Calculated properties

PBEsol gives rhombohedral Cs2Cr3ThO12 (R3) a net spin moment of 0.0 μB per atom.
PBE predicts that tetragonal ZnB2O4 (I-4) has a net spin moment of 0.0 μB per atom.
r2SCAN gives rhombohedral SrLu2ZrO6 (R3) a net spin moment of 0.0 μB per atom.
r2SCAN+rVV10 predicts that monoclinic CaNi2GaO6 (C2) (remark: the magnetic order is undecided) has a net spin moment of 0.1 μB per atom.
r2SCAN+U predicts that Ni2(AsO4)F (I41/amd) has a net spin moment of 0.0 μB per atom.
r2SCAN predicts that Tb6OsIr (P21/m) (remark: 4f moments left out) has a net spin moment of 0.0 μB per atom.
PBE predicts that triclinic Na2Pd(SeO4)2 (P-1) has a net spin moment of 0.0 μB per atom.
r2SCAN0 predicts that rock-salt LiBr has a net spin moment of 0.0 μB per atom.
HSE06 gives trigonal NaLiSb2O6 (P-31m) a net spin moment of 0.0 μB per atom.
HSE06+D3 predicts that rhombohedral Th2CTe2 (R-3m) has a net spin moment of 0.0 μB per atom.
r2SCAN+rVV10 predicts that tetragonal Na2Sc2Sb2O (I4/mmm) has a net spin moment of 0.0 μB per atom.
r2SCAN gives tetragonal NiVN (P4/nmm) a net spin moment of 0.0 μB per atom.
r2SCAN gives Cd2(CN2)F2 (P2/m) a net spin moment of 0.0 μB per atom.
r2SCAN gives orthorhombic Li2Mg4GeAs2 (Imm2) a net spin moment of 0.0 μB per atom.
PBE predicts that tetragonal Na4SnS4 (P-42_1c) has a net spin moment of 0.0 μB per atom.
r2SCAN+U+rVV10 predicts that Mn(OH)3 (Cc) has a net spin moment of 0.6 μB per atom.